Within PW6B95-D3(BJ)//ωB97X-D3(BJ), the gas-phase reaction RuCp2 + Si(OH)3(Si(OH)3) → Ru(Si(OH)3)Cp + Si(OH)3(cyclo[CHCHCHCHCH]) (second reactant: a molecular model of an oxygen vacancy, which is an Si-Si bond; surface modeled: silica) (remark: not checked against measurements) is found to have a TS enthalpy at 298 K relative to separated reactants (singlet pathway, step 1 of 2) of 145.1 kJ mol⁻¹. Within r2SCAN-D4//ωB97X-D3(BJ), the gas-phase reaction Hf(CH3O)3Cp + HOSiH2OSiH2OH → Hf(OSiH2OSiH2OH)(CH3O)3 + CpH (path: direct proton transfer from the second OH; second reactant: a molecular model of a pair of neighbouring silanols; surface modeled: silica) (remark: not checked against measurements) is found to have a TS enthalpy at 298 K relative to separated reactants (singlet pathway, step 1 of 2) of -25.9 kJ mol⁻¹.